Computed values

YBiO2F2 (P-4m2) / DFT (r2SCAN) / distance to the next valence band 1.82 eV
rubidium barium tantalum sulfide (RbBaTaS4) (Pnma) / r2SCAN+rVV10 / distance to the next valence band 0.00 eV